Calculations on the (100) tetragonal intermetallic Ti3Sn surface in I4/mmm (8.0 Å film) with r²SCAN+D3(BJ) yield a work function of 4.10 eV. With OFR2, we obtain for orthorhombic Sr6SnGeO2 in Imm2 a formation energy of -1.55 eV/atom. With r²SCAN, we obtain for Zn substituting for Al (next to 12 Al) in AgCu2Al4 in R-3m (1 in 16) a density of states within about 0.4 eV of the Fermi level of 0.258 states/eV per atom. With HISS, we obtain for a sheet of SnGeSe2 in P21/c (1 layer) an electron affinity of 3.16 eV. With r²SCAN, we obtain for Li substituting for Au (next to 2 Ni and 6 Sn) in Ni2Au3CuSn6 in P-31m (1 in 9) a density of states within about 0.4 eV of the Fermi level of 0.378 states/eV per atom. With rigid-ion Morse (force field), we obtain for the (001) surface of BaTiO3 in P21/m (18.9 Å film) a surface energy of 0.44 J/m2. Calculations on cubic La3SmN4 (lanthanum samarium nitride) in Pm-3m with MACE-MPA-0 (machine-learned potential) yield a volume of 18.1 Å³/atom. With DD-r²SCANH, we obtain for orthorhombic K2PdF3Cl in Amm2 a calculated gap between filled and empty levels of 5.941 eV. Calculations on the (100) tetragonal intermetallic CaAu2GaAl surface in I-4m2 (4.1 Å film) with HSE yield a calculated band gap of 0.00 eV. Calculations on SnGeSi7C3 in Cm with DFT-LDA yield a density of states within about 0.4 eV of the Fermi level of 0.181 states/eV per atom. With HSEsol, we obtain for the (010) face of monoclinic Y5ZrSb6 (yttrium zirconium antimonide) in C2/m (12.8 Å film) a calculated band gap of 0.00 eV. Calculations on InGa3Al2N3AsP2 in P1 with PET-OMat-S (machine-learned potential) yield a volume of 16.8 Å³/atom.